Within r²SCAN, rhombohedral Na3MnV3S8 (space group R-3m) is found to have a mean electron effective mass of 2.40 m_e.
rhombohedral Sr6P3N (space group R-3) was studied in r2SCAN+rVV10, where its elastic constant (C15) equals 4.9 GPa.
orthorhombic LiAc4CuO8 (space group Cmmm) was studied in r²SCAN, where its bulk modulus equals 114 GPa.
YPd8P2 (space group C2/m) was studied in r²SCAN, where its interband ε2 (0.5 eV) equals 68, its interband ε2 (0.75 eV) equals 53, its interband ε2 (1 eV) equals 42, its interband ε2 (1.25 eV) equals 33, its interband ε2 (1.5 eV) equals 28 and its interband ε2 (2 eV) equals 18.
Within r2SCAN+U, rhombohedral AgFe(CO3)2 (space group R-3) is found to have an elastic constant (C11) of 199 GPa, an elastic constant (C12) of 74.8 GPa, an elastic constant (C13) of 62.7 GPa, an elastic constant (C33) of 79.0 GPa, an elastic constant (C44) of 20.6 GPa and an elastic constant (C14) of 9.3 GPa.
Within r²SCAN, orthorhombic Hf2Fe2Al (space group Cmmm) is found to have a colour CIELAB (L*) of 80, a colour CIELAB (a*) of -3, a colour CIELAB (b*) of 2 and a colour CIELAB (C*) of 4.
monoclinic Cu5IrCl12 (space group C2/m) was studied in r2SCAN+U+rVV10, where its plasma frequency equals 0.52 eV, its rms Fermi velocity equals 1.03 ×10⁵ m/s, its resistivity times mean free path equals 197 ×10⁻¹⁶ Ω m², its lowest plasma frequency equals 0.22 eV, its highest plasma frequency equals 0.80 eV and its resistivity times mean free path along best axis equals 90.6 ×10⁻¹⁶ Ω m².
Within r²SCAN, Y2Ni3RhAs4 (space group P-4m2) is found to have a bulk modulus of 138 GPa.
rhombohedral La2OSeF2 (space group R-3m) was studied in r²SCAN, where its distance to the next valence band equals 0.00 eV.
Within r²SCAN, tetragonal NbMnGe (space group P4/nmm) is found to have a formation energy of -0.4 eV/atom.
Within r²SCAN, tetragonal ordered Ga0.8Al0.2 (space group P4/mmm) is found to have a states at the Fermi level of 0.38 per eV per atom.
Pd4Cu3As2 (space group P-3m1) was studied in r²SCAN, where its width of hyperbolic range equals 0.00 eV and its mean interband ε2 from 800 to 2500 nm equals 31.
Within r2SCAN+U+rVV10, Cs3Mn2SnBr9 (space group P-3m1) is found to have a nearest neighbours (Mn–Br) of 2.67 Å, a nearest neighbours (Sn–Br) of 2.90 Å and a nearest neighbours (Cs–Br) of 3.86 Å.
rhombohedral Sc4Pd2CuAl (space group R-3m) was studied in r²SCAN, where its mean Bader charge (Sc) equals 1.52 e, its mean Bader charge (Pd) equals -1.93 e, its mean Bader charge (Cu) equals -1.38 e and its mean Bader charge (Al) equals -0.83 e.
Within r²SCAN, tetragonal NbCrPd6 (space group P4/mmm) is found to have a largest spin moment within a sphere of 3.57 μB.
orthorhombic Y2Ge9 (space group Pmmn) was studied in r²SCAN, where its theoretical band gap equals 0.0 eV.
orthorhombic EuAl3CmO7 (space group Cmm2) was studied in r²SCAN, where its net moment equals 0.00 μB per formula unit and its spin polarisation at Fermi level equals 79 %.
Within r2SCAN+rVV10, monoclinic C16H18O3 (space group P2_1) is found to have a volume of 8 Å³/atom.
Within r²SCAN, Mg4Ni2Sn5 (space group P2/m) is found to have a formation energy of -0.1 eV/atom.
hexagonal Ta2Fe3Ga (space group P6_3/mmc) was studied in r²SCAN, where its nearest neighbours (Fe–Fe) equals 2.34 Å, its nearest neighbours (Fe–Ga) equals 2.48 Å and its nearest neighbours (Ta–Ga) equals 2.84 Å.
Ag4TeSe (space group Amm2) was studied in r²SCAN, where its states at Fermi level with spin-orbit coupling equals 0.008 per eV per atom.
Within r2SCAN+U+rVV10, monoclinic Fe(AsF3)2(AsF6)2 (space group P2_1/c) is found to have an electrons per atom (filled shells, F 2p) of 5.5 and a band centre from the valence band top (filled shells, F 2p) of -4.89 eV.
orthorhombic CoPSe (space group Pmn2_1) was studied in HSE06, where its theoretical band gap equals 0.6 eV.
monoclinic Ba6PtO5 (space group C2/m) was studied in HSE06, where its theoretical least direct gap equals 3.02 eV, its theoretical band gap with spin-orbit coupling equals 2.90 eV and its theoretical least direct gap with spin-orbit coupling equals 2.96 eV.